Computed values

formula, space group, system, method, remark, result
beta-Si₃N₄, P6₃/m, "Al at the Si position paired with Al at the Si position, most stable geometry for each charge state", DD-r²SCAN, the pair may not be bound; not checked against measurements, "ΔV_rel (q = -2, E_F = E_V) 9.5 Å^3; defect relaxation volume in charge state -2 at E_F = E_CBM 5.0 Å^3; change in formation energy per unit tensile biaxial strain in the (001) plane for charge state -2 with the Fermi level at the valence band maximum -199 meV/%; lowest slope of formation energy vs. tensile strain among defect orientations, uniaxial stress along [100], charge -2, Fermi level at the valence band maximum -74 meV/%; strain coefficient of the formation energy (tension positive) for uniaxial loading along [100] with free lateral relaxation, most positive over orientations, charge -2, Fermi level at E_V -43 meV/%"
cubic ZnSe, -, "P at the Se position, most stable geometry for each charge state", HSEsol, not checked against measurements, "ΔV_rel (q = +1, E_F = E_V) 15.3 Å^3; defect relaxation volume in charge state +1 at E_F = E_CBM 26.0 Å^3; lower bound over defect orientations of the formation energy change per unit tensile biaxial strain in the (001) plane, charge +1, Fermi level at VBM -94 meV/%; largest (most positive) strain derivative of the formation energy among defect orientations, (001) biaxial tension, charge state +1, Fermi level at the valence band maximum 29 meV/%; lowest slope of formation energy vs. tensile strain among defect orientations, uniaxial stress along [110], charge +1, Fermi level at the valence band maximum -53 meV/%; strain coefficient of the formation energy (tension positive) for uniaxial loading along [110] with free lateral relaxation, most positive over orientations, charge +1, Fermi level at E_V 42 meV/%"
α-Ge, -, "vanadium at an interstitial site, most stable geometry for each charge state", HSE06 hybrid DFT, -, "ΔV_rel (q = +2, E_F = E_V) 14.3 Å^3; defect relaxation volume in charge state +2 at E_F = E_CBM 30.5 Å^3; change in formation energy per unit tensile biaxial strain in the (001) plane for charge state +2 with the Fermi level at the valence band maximum -84 meV/%; formation energy strain slope, uniaxial tension ∥ [110], q = +2, E_F − E_VBM = 0 -41 meV/%"
BN, F-43m, "H at an interstitial site paired with S at the N position, most stable geometry for each charge state", r2SCAN meta-GGA, not checked against measurements, "relaxation volume in charge state 0 13.1 Å^3; dE_f/dε for biaxial strain in the (001) plane, tension positive, q = 0 -504 meV/%; dE_f/dε for uniaxial stress ∥ [110] (ε > 0 in tension, q = 0, min. over orientations) -254 meV/%; strain sensitivity of the defect formation energy under [110] uniaxial tensile stress, signed maximum over orientations (q = 0) -253 meV/%"
HfO2, Pca21, "Si on Hf's site next to Sr on Hf's site, in its lowest form at each charge", r2SCAN meta-GGA, not checked against measurements, "ΔV_rel (q = -2, E_F = E_V) 10.8 Å^3; defect relaxation volume in charge state -2 at E_F = E_CBM 7.2 Å^3; change in formation energy per unit tensile biaxial strain in the (001) plane for charge state -2 with the Fermi level at the valence band maximum -196 meV/%; formation energy strain slope, uniaxial tension ∥ [100], q = -2, E_F − E_VBM = 0 -26 meV/%"
wurtzite GaN, P63mc, "Ca on Ga's site next to Sn on Ga's site, in its lowest form at each charge", HSEsol, not checked against measurements, "ΔV_rel (q = +1, E_F = E_V) 16.9 Å^3; defect relaxation volume in charge state +1 at E_F = E_CBM 22.8 Å^3; change in formation energy per unit tensile biaxial strain in the (001) plane for charge state +1 with the Fermi level at the valence band maximum -417 meV/%; lowest slope of formation energy vs. tensile strain among defect orientations, uniaxial stress along [100], charge +1, Fermi level at the valence band maximum -143 meV/%; strain coefficient of the formation energy (tension positive) for uniaxial loading along [100] with free lateral relaxation, most positive over orientations, charge +1, Fermi level at E_V -137 meV/%"
Pt, Fm-3m, "Ni–vacancy pair, ground-state configuration along the migration path", DFT (PBEsol), a rival form or path lies close; this method missed its lab check, defect relaxation volume -10.6 Å^3
bixbyite In₂O₃, Ia-3, "Sn at the In position paired with Mg at the In position, most stable geometry for each charge state", HSE06 hybrid DFT, not checked against measurements, "ΔV_rel (q = +1, E_F = E_V) -5.8 Å^3; defect relaxation volume in charge state +1 at E_F = E_CBM 0.1 Å^3"